Calculations on the reaction [C6H6N]* + ZrCp(NMe2)3 → NMe2* + [C6H6N]Zr(C5H5)(NMe2)2* (ZrCp(NMe2)3 = (cyclopentadienyl)tris(dimethylamido)zirconium) at a full inhibitor layer of aniline (bound by aniline → C6H6N* + ½ H2; 4.5 per nm²), less one molecule per cell, on bare TiN(100) (1.78 nm² cell) with r²SCAN+rVV10 (remark: not checked against measurements) yield a saddle-point energy relative to the isolated reactants of 1.26 eV and an activation barrier from the adsorbed state of 2.04 eV.
With transition-state theory on r²SCAN+rVV10, we obtain for the reaction Ru(dmpd)2 → Ru(dmpd)* + dmpd* (Ru(dmpd)2 = bis(2,4-dimethylpentadienyl)ruthenium) at a full inhibitor layer of aniline (bound by aniline → C6H6N* + ½ H2; 5.4 per nm²) on clean Cu(111) (1.48 nm² periodic slab, gas held at 10 Pa) (remark: not checked against measurements; a surface atom is drawn up, over an unknown barrier; from a constrained structure, not a true saddle; the final products' energy is unknown; with estimated vibrations) a log₁₀ of the net reaction rate per surface site (s⁻¹) at 150 °C, side reactions ignored of -36.2, a log₁₀ of the net reaction rate per surface site (s⁻¹) at 250 °C, side reactions ignored of -29.4 and a log₁₀ of the net reaction rate per surface site (s⁻¹) at 350 °C, side reactions ignored of -24.8.
Calculations on MoCl5 adsorbed on a full inhibitor layer of imidazole (bound by imidazole → C3H3N2* + ½ H2; 6.1 per nm²), less one molecule per cell, on clean W(110) (lateral cell area: 1.48 nm²) with transition-state theory on rev-vdW-DF2//r²SCAN+rVV10 (remark: not checked against measurements; each molecule is taken to wait as the bound ion; the adsorbed precursor is ionized, so this holds only at about one per cell; the inhibitors move aside, over an unknown barrier; with estimated vibrations) yield an activation energy of non-dissociative desorption at 400 °C (Arrhenius) of 3.19 eV, a lg(k_des/s⁻¹), molecular desorption, T = 250 °C of -13.9, a lg(k_des/s⁻¹), molecular desorption, T = 400 °C of -7.1 and a lg(k_des/s⁻¹), molecular desorption, T = 550 °C of -2.7.
With rev-vdW-DF2//r²SCAN+rVV10, we obtain for the reaction O-[C3H9Si]* + Hf(OiPr)4 → O-Hf(OiPr)3* + [C3H9Si]OiPr (Hf(OiPr)4 = tetraisopropoxohafnium) at a full inhibitor layer of (dimethylamino)trimethylsilane (bound by SiMe3(NMe2) + H* → SiC3H9* + C2H7N; 2.5 per nm²) on amorphous HfO₂ with 6.7 OH per 100 Å² of surface (lateral cell area: 1.19 nm²) (remark: not checked against measurements; crowded by its periodic images; one patch of a glass that a learned potential made) an activation barrier from the adsorbed state of 1.27 eV.